Computed values

## hydrogenated amorphous silicon, with 10% H (modelled as H12Si108), reaction Si-H + H2S → Si-SH + H2 of one molecule with one Si-H bond, at one 1.49 Å bond picked as typical, with the attacked Si bonded to 1 H and 3 Si, and the leaving H to 1 Si
r²SCAN+rVV10 results
remark: barely checked against measurements; a learned potential made the glass; other bonds change too; probably about 0.2 eV too low, to judge by coupled cluster on molecules; includes the molecule's move from another atom, where it may react more easily
activation barrier (from the molecule's lowest state beside the bond): 0.54 eV

## otherwise H-covered Ge(001)-2×1, reaction GeH2* → Ge* + H2(g) (elimination from an adsorbed fragment; the group's H leaves with one of its own H atoms) bridging the two atoms of one dimer (Ge and Ge), 2.56 nm² cell
r²SCAN+rVV10 results
remark: not checked against measurements; the surface rearranged as it relaxed
activation barrier: 1.13 eV
reverse barrier (from the adsorbed products): 0.43 eV

## α-cristobalite SiO2(101) at a hydroxyl coverage of 4.9 nm⁻² (one OH per silanol Si), reaction O-H* + GeH4 → O-GeH3* + H2 (first ligand exchange), periodic cell with a 1.63 nm² cross section
RPBE//r²SCAN+rVV10 results
remark: r2SCAN+rVV10 missed its lab check on barriers
activation barrier (from the adsorbed state): 2.10 eV
transition-state energy (relative to the separated reactants): 2.21 eV
reverse barrier (from the adsorbed products): 2.11 eV
overall barrier (largest rise from any state to a later one, desorption included): 2.21 eV

## β-Si3N4(0001) slab capped with 6.0 NH2/nm² and 6.0 NH/nm², etch step (*N)2(*NH)Sn(NH2) + HF(g) → (*N)2(*NH)SnF + NH3(g) (HF replacing NH2; Sn in place of the reacting Si atom), periodic slab with a lateral area of 1.50 nm²
HSE06-D3(BJ)//r²SCAN+rVV10 with a ωB97M-V cluster correction results
remark: r2SCAN+rVV10 missed its lab check on barriers
activation barrier (from the adsorbed state): 0.28 eV
transition-state energy (relative to the separated reactants): -0.47 eV
reverse barrier (from the adsorbed products): 0.34 eV

## clean monoclinic ZrO2 (-111) surface, reaction Zr(NMe2)4 → Zr(NMe2)3* + NMe2* (dissociative adsorption), periodic cell with a 1.33 nm² cross section
r²SCAN+rVV10 results
remark: this method missed its lab check on barriers; a higher saddle may lie on the way; a lower path may exist; other bonds change too; the saddle covers only a later part of the step
activation barrier (from the adsorbed state): 1.03 eV
transition-state energy (relative to the separated reactants): -2.66 eV

## Si(100)-(2×1), with one F on each dimer atom, etch step (*Si)2SiF2 + Cl2(g) → (*Si)SiClF2 + *SiCl (Cl2 breaking the Si-Si back bond; once the site has reacted with 1 F2), 1.18 nm² cell
HSE06-D3(BJ)//r²SCAN+rVV10 with a CCSD(T) cluster correction results
remark: r2SCAN+rVV10 missed its lab check on barriers; a lower path may exist; for an etchant aimed at that atom, though a free one may go elsewhere
activation barrier (from the adsorbed state): 1.16 eV
transition-state energy (relative to the separated reactants): 0.96 eV
overall barrier (largest rise from any state to a later one): 1.16 eV

## otherwise clean Si(001)-2×1, reaction SiH2Cl* → SiH2* + Cl* (decomposition of an adsorbed fragment; the group's Cl moves to a surface Si atom that is three or more bonds from its site, and its Si atom bonds to a surface Si atom that is two bonds from its site) at the two atoms of one dimer (Ge-SiH2Cl and Ge-Cl), 2.36 nm² cell
rev-vdW-DF2//r²SCAN+rVV10 results
remark: r2SCAN+rVV10 missed its lab check on barriers; a state with two lone dangling bonds may have a lower, spin-polarized form; the reference surface relaxed to a lower form
activation barrier: 0.46 eV
reverse barrier: 0.79 eV

## clean InN(10-10), reaction N2H4(g) → N2H3* + H* (dissociative adsorption; N2H3 goes to the In atom and H to the N atom) at two top atoms that face each other across a trough (bare In and bare N), 1.61 nm² cell
rev-vdW-DF2//r²SCAN+rVV10 results
remark: r2SCAN+rVV10 missed its lab check on barriers
activation barrier (from the adsorbed state): 0.12 eV
transition-state energy (relative to the separated reactants): -1.62 eV
reverse barrier: 0.57 eV